Simulation summary

tetragonal SrCuO2 | r2SCAN+U | bulk modulus 123 GPa
(11-20) Mo2AlGe3 surface [No. 153] | DFT (r2SCAN) | surface energy 1.84 J/m²